DFT results

rev-vdW-DF2 run on solid W(C12H18)(CO)3 (C12H18 has SMILES Cc1c(C)c(C)c(C)c(C)c1C), molecular crystal, space group Pbca, 8 formula units per primitive cell, hypothetical packing copied from the Cr analogue finished: ⟨W–C⟩ = 2.247 Å, smallest intermolecular O–H separation = 2.36 Å, smallest intermolecular C–H separation = 2.77 Å, smallest intermolecular O–C separation = 3.15 Å
HSE06 hybrid DFT run on H_i defect in amorphous Ga-Zn oxide, cation ratio Ga:Zn = 1:2, E_F at the CBM, referenced to ½H2 (remark: a learned potential made the glass; the activation energy is too high, to judge by measurements) finished: std. dev. over samples of the combined lowest formation energy and long-range migration barrier, charge +1 = 0.14 eV